DFT results

| Formula | Space group | Method | Remark | Result |
|---|---|---|---|---|
| CaZnSi | P63/mmc | HSE06 + spin-orbit coupling | - | undoped Seebeck coefficient (300 K) -22 μV/K; undoped Seebeck coefficient (600 K) -21 μV/K; undoped Seebeck coefficient (900 K) -19 μV/K |
| galena (PbS) | Fm-3m | HSE06 + spin-orbit coupling | - | undoped Seebeck coefficient (300 K) 13 μV/K; undoped Seebeck coefficient (600 K) 7 μV/K; undoped Seebeck coefficient (900 K) 4 μV/K |
| Cd3 O4 Zn1 | Cmmm | r2SCAN + spin-orbit coupling | The undoped crystal's own electrons and holes change the coefficient by 10 μV/K or more up to 10¹⁹ per cm³ at 300 K, up to 10²⁰ at 600 K and up to 10²⁰ at 900 K, and the second set's often at heavier doping and lower temperature too. Those values, of which some even have their sign reversed, hang on the gap, and on giving electrons and holes the same relaxation time. r2SCAN usually makes a gap too narrow. HSE06 gives these bands a gap of 0.92 eV | undoped Seebeck coefficient (300 K) -100 μV/K; undoped Seebeck coefficient (600 K) -49 μV/K; undoped Seebeck coefficient (900 K) -34 μV/K |
| orthorhombic MoGe2 | - | r2SCAN + spin-orbit coupling | The undoped crystal's own electrons and holes change the coefficient by 10 μV/K or more up to 10²¹ per cm³ at 300 K, up to 10²¹ at 600 K and up to 10²¹ at 900 K, and the second set's often at heavier doping and lower temperature too. Those values, of which some even have their sign reversed, hang on the overlap, and on giving electrons and holes the same relaxation time. HSE06 gives these bands no gap | undoped Seebeck coefficient (c, 300 K) -6 μV/K; undoped Seebeck coefficient (c, 600 K) -25 μV/K; undoped Seebeck coefficient (c, 900 K) -50 μV/K |
| N3 Sc2 Y1 | P-3m1 | r2SCAN + spin-orbit coupling | The undoped crystal's own electrons and holes change the coefficient by 10 μV/K or more up to 10¹⁹ per cm³ at 600 K and up to 10²⁰ at 900 K, and the second set's often at heavier doping and lower temperature too. Those values, of which some even have their sign reversed, hang on the gap, and on giving electrons and holes the same relaxation time. r2SCAN usually makes a gap too narrow. HSE06 gives these bands a gap of 0.91 eV | undoped Seebeck coefficient (a, 300 K) -286 μV/K; undoped Seebeck coefficient (a, 600 K) -148 μV/K; undoped Seebeck coefficient (a, 900 K) -103 μV/K; undoped Seebeck coefficient (c, 300 K) -271 μV/K; undoped Seebeck coefficient (c, 600 K) -162 μV/K; undoped Seebeck coefficient (c, 900 K) -120 μV/K |
| P4 Sr5 | Cmce | HSE06 + spin-orbit coupling | - | undoped Seebeck coefficient (900 K) 9 μV/K |
| S1 Sc4 Se5 | C2/m | HSE06 + spin-orbit coupling | - | undoped Seebeck coefficient (third, 300 K) 839 μV/K; undoped Seebeck coefficient (third, 600 K) 535 μV/K; undoped Seebeck coefficient (third, 900 K) 429 μV/K |
| Cu2 Sn1 Te3 | Imm2 | r2SCAN + spin-orbit coupling | The undoped crystal's own electrons and holes change the coefficient by 10 μV/K or more up to 10²⁰ per cm³ at 300 K, up to 10²⁰ at 600 K and up to 10²¹ at 900 K, and the second set's often at heavier doping and lower temperature too. Those values, of which some even have their sign reversed, hang on the overlap, and on giving electrons and holes the same relaxation time. r2SCAN can close a real gap. HSE06 gives these bands no gap | undoped Seebeck coefficient (c, 300 K) 11 μV/K; undoped Seebeck coefficient (c, 600 K) 11 μV/K; undoped Seebeck coefficient (c, 900 K) 9 μV/K |